Computed values

DFT-r2SCAN run on monoclinic F5LaZn (C2/c, #15) finished: 44 component of the elastic stiffness tensor in Voigt notation = 26.9 GPa, 55 component of the elastic stiffness tensor in Voigt notation = 49.6 GPa, 66 component of the elastic stiffness tensor in Voigt notation = 13.8 GPa, 15 component of the elastic stiffness tensor in Voigt notation = 50.1 GPa, 25 component of the elastic stiffness tensor in Voigt notation = -19.4 GPa, 35 component of the elastic stiffness tensor in Voigt notation = -16.3 GPa